compound & space group & case & theory & remark & result & experiment \\
\hline
orthorhombic bromine pentafluoride & Cmc21 & - & HSE06+D3 & - & lattice parameter c 7.801 Å; mass density 3.146 g/cm3; mean nearest-neighbour (NN) spacing 1.756 Å & density 3.09 g/cm³ (212 K) \\
tetragonal Sn3PtNi12 & P4/mmm & - & optPBE-vdW & doubtful: it includes the strain energy of another functional's geometry & E_f -0.09 eV atom⁻¹ & - \\
Au3PSSe3 & Cm & - & HSE & doubtful: it relaxed to a cell whose proportions differ from the given one's by over 8% & CBM effective mass 0.30 m0 & - \\
hexagonal Mn2Rh3Ge & P63/mmc & - & r²SCAN & not the ground state & E_f -0.33 eV atom⁻¹ & - \\
La2PdCuSi4 & Amm2 & on the lattice of La2NiCuSi4 & r²SCAN & - & density of states within about 0.2 eV of the Fermi energy 0.253 states/eV per atom & - \\
triclinic C6Al2Cl10N2S4 & P-1 & +2% [001] uniaxial strain, lateral dimensions fixed & DD-r²SCANH & - & calculated VBM–CBM gap 2.57 eV & - \\
tetragonal Ca3BiClBr2 & P4/mmm & - & SevenNet-0+D3(BJ) (machine-learned potential) & without LO-TO splitting & highest phonon wavenumber at q = 0 (without LO–TO splitting) 211 cm⁻¹ & - \\
C7H4BrNSe & P21 & - & HSE06+D3 & - & calculated VBM–CBM gap 3.15 eV & - \\